Computed values

[rev-vdW-DF2] single W-for-Al substitution in the terminating Al plane of NiAl(100): height h of W above the top atoms of the bare surface = 0.18 Å, off-site displacement of W = 0.18 Å, shortest d(W–Ni) = 2.58 Å, shortest d(W–Al) = 2.74 Å, Bader charge on W = -0.43 e, maximum displacement of the host atoms = 0.18 Å